First-principles data

Crystal & Space group & Case & Functional & Defect bond length d_H-Si from a single-k-point calculation in the 64-site supercell [Å] \\
\hline
diamond cubic Si & Fd-3m & Pd on Si's site next to interstitial H, charge +1, Cs symmetry & HSE06 at r2SCAN's lattice & 1.608 \\